Crystal & Symmetry & System & Theory & Calculated band-gap energy [eV] \\
\hline
Y3Rh2Sn & P4/mmm & (101) surface, 9.7 Å film & HSE & 0.00 \\